HfSiC2 (space group #186)
functional: optB88-vdW
electron band mass: 0.54 m_e

EuPtGa (space group #62)
functional: PBE+U
formation energy: -0.85 eV/atom

LaPdSb2 (space group #129)
functional: PET-OMat-S (machine-learned potential)
average volume per atom: 26.0 Å3/atom

KMnP (space group #129), -1.5% biaxial strain in the (001) plane
functional: GGA-PBE
remark: not the ground state
total magnetic moment per atom: 0.55 μB/atom

PtPd2NiSi4 (space group #6)
functional: LAK
remark: doubtful: it includes the strain energy of another functional's geometry
formation energy: -0.36 eV/atom

SrTiO3 (space group #194), +2.4% biaxial strain in the (0001) plane
functional: CHGNet 0.3.0 (machine-learned potential)
E(ε) − E(0): 10.90 meV atom⁻¹
average in-plane stress (σxx + σyy)/2 (tensile > 0): 5.650 GPa

HfTi2NbO8 (space group #65)
functional: CHGNet 0.3.0 (machine-learned potential)
remark: without LO-TO splitting
ω_max(Γ): 644 cm⁻¹

BaBF4I (space group #216)
functional: GGA-PBE
remark: doubtful: the cell is unstable against strain in DFT
C11: 11.20 GPa
C12: 28.64 GPa
C44: -46.26 GPa

IrPt3Si4 (space group #6)
functional: MACE-MPA-0 (machine-learned potential)
formation energy: -0.71 eV/atom

KYOS (space group #25)
functional: GGA-PBEsol
formation energy: -2.10 eV/atom

Mn3GaN (space group #221), spins ferromagnetic
functional: r²SCAN
computed band-gap energy: 0.00 eV

Nb3VSe8 (space group #156)
functional: PBE+D3(BJ)
average DOS within approximately ±0.4 eV of the Fermi level: 0.650 states/eV per atom
spin polarisation in the vicinity of the Fermi level: -8.54 %
maximum atom-resolved spin moment: 0.899 μ_B

cubic ZrO2 (space group Fm-3m)
functional: r²SCAN
computed band-gap energy: 3.87 eV
measured: band gap 5.8 eV (cubic fluorite, indirect)

FeAsCl (space group #31)
functional: GGA-PBEsol
remark: doubtful
electron band mass: 0.82 m_e

MgCu2-type ZrZn2
functional: GGA-PBE
average DOS within approximately ±0.2 eV of the Fermi level: 1.271 states/eV per atom

ZnSnO3 (space group #161)
functional: TASK
computed Eg^dir: 2.430 eV
measured: band gap 3.4 eV